Calculated properties

We ran rev-vdW-DF2//r2SCAN+rVV10 on the reaction O-H* + Ir(acac)3 → O-Ir(acac)2* + Hacac (Ir(acac)3 = tris(acetylacetonato)iridium) at a full inhibitor layer of (dimethylamino)trimethylsilane (bound by SiMe3(NMe2) + H* → SiC3H9* + C2H7N; 2.8 per nm²), less one molecule per cell, on a-SiO2 with a surface OH coverage of 4.1 per nm² (in-plane cell area 1.45 nm²) (remark: not checked against measurements; one patch of a glass that a learned potential made; the slab has a lower form) and found that its reaction energy (from the separated reactants to the adsorbed products) is 0.68 eV and its reaction energy (from the separated reactants to the separated products) is 1.45 eV.

We ran PW6B95-D3(BJ)//ωB97X-D3(BJ) on the gas-phase ligand-exchange reaction Rh(CH2CHCH2)3 + BCl3 → Rh(CH2CHCH2)2Cl + BCl2CH2CHCH2 (remark: not checked against measurements) and found that its transition-state enthalpy at 298 K (relative to the separated reactants, singlet path, step 1 of 2) is -11.4 kJ/mol.

When gaseous Al(NH3) (name: amminealuminium) is calculated with binary-encounter-Bethe (BEB) theory on Hartree-Fock orbitals with an ωB97M-V threshold (remark: not checked against measurements; a structure keeps a stray imaginary mode), the total electron-impact ionization cross section at 8 eV is 2.79 Å², the total electron-impact ionization cross section at 10 eV is 4.31 Å², the total electron-impact ionization cross section at 12 eV is 5.55 Å², the total electron-impact ionization cross section at 15 eV is 6.78 Å², the total electron-impact ionization cross section at 20 eV is 8.06 Å² and the total electron-impact ionization cross section at 30 eV is 9.24 Å².

We ran ωB97X-D3(BJ) on the gas-phase ligand exchange Ru(Me-amd)2(CO)2 + SiH2Cl2 → Ru(Me-amd)Cl(CO)2 + SiH2ClN(C(CH3)(NCH3))(CH3) (Me-amd: N,N'-dimethylacetamidinate) and found that its activation entropy at 298 K and 1 bar (from separated reactants, singlet path) is -219.6 J/(mol K) and its zero-point contribution to the activation enthalpy (from separated reactants, singlet path) is 10.0 kJ/mol.

We ran r2SCAN ΔSCF on an O atom (neighbours Ga at 1.84 Å (which has 4 O), Zn at 1.95 Å (4 O), Zn at 1.95 Å (4 O), Zn at 2.41 Å (4 O); 2.58 Å from the defect) at an O vacancy holding one H (charge +1; as H on metal; the missing O was bonded to 1 In and 2 Zn; nearest metals Zn at 1.8 Å, Zn at 1.9 Å, In at 2.8 Å, Zn at 2.8 Å and Zn at 3.3 Å) in amorphous In-Ga-Zn-O (In:Ga:Zn = 1:1:2) (remark: not checked against measurements; a learned potential made the glass; without the cell's charged background, about 0.2 eV higher per unit of positive charge) and found that its core-level O 1s binding-energy shift (relative to its element's mean in the defect-free film) is 0.47 eV.

When a freestanding ZrO2 membrane with (001) faces and 2 cation layers, derived from the polar oIII polymorph (Pca2_1) (c as the polar axis, each termination takes up 2 H2O per cell of area 27 Å², terminations named for their as-cleaved polarity) is calculated with r2SCAN+rVV10 (remark: not checked against measurements; the film left that phase as it relaxed, and what it became depends on the search), the mean bond length in cation layer 1 (counted from the polarization's positive face) is 2.142 Å and the mean bond length in cation layer 2 (counted from the polarization's positive face) is 2.142 Å.

When trisilicon tetranitride [No. 176] (β-Si3N4 prototype, sheared along [0001] on (11-20), all other stresses zero) is calculated with HSE06 on r2SCAN geometries (remark: the same calculation in r2SCAN missed its lab check), the ideal shear strength (estimated at r2SCAN's peak strain) is 23.2 GPa.

We ran scalar-relativistic CCSD(T) on the Be + Lu system (two neutral atoms in free space) (lowest electronic state found, unrestricted calculation) (remark: unlike r2SCAN's) and found that its net number of unpaired spins (0.3 Å apart) is 1, its net number of unpaired spins (0.35 Å apart) is 1 and its net number of unpaired spins (2.2 Å apart) is 1.

We ran RPBE on r2SCAN geometries on one impact of a neutral 15 eV He atom on uncovered W(100) substrate (incident along the normal, on a line that passes 0.90 Å from W at the top and 1.31 Å from W 1.5 Å below the top, slab at 0 K, at the moment of the greatest force on the projectile) (remark: not checked against measurements; one trajectory, not a mean) and found that its potential energy (relative to the slab at rest and the projectile far away) is 9.29 eV.

When intergranular carbon diffusion along the Σ3(111)[1-10] symmetrical tilt boundary in fcc rhodium is calculated with RPBE (remark: the same calculation in r2SCAN missed its lab check), the energy of the substitutional C above the most stable state of C there is 1.17 eV and the energy of the interstitial C above the most stable state of C there is 0.00 eV.

We ran optB88-vdW//r2SCAN+rVV10 on the reaction Si2H6 → SiH2(SiH3)* + H* (opening one of the surface's Si-Si bonds) on Si(100)-(2×1) with two H per dimer, one on each dimer atom (in-plane cell area 1.18 nm²) (remark: r2SCAN+rVV10 missed its lab check on barriers) and found that its activation barrier (from the adsorbed state) is 2.19 eV and its transition-state energy (relative to the separated reactants) is 1.73 eV.

When the gas-phase reaction SiCl3(CH2CH2CH3) + Si(OSiH3)3 → SiCl2(CH2CH2CH3) + SiCl(OSiH3)3 (second reactant: a molecular model of an E′ centre, which is a threefold Si with an unpaired electron; surface modeled: silica) is calculated with ωB97M-V//ωB97X-D3(BJ) (remark: not checked against measurements), the activation enthalpy at 298 K (from separated reactants, doublet path) is 46.1 kJ/mol.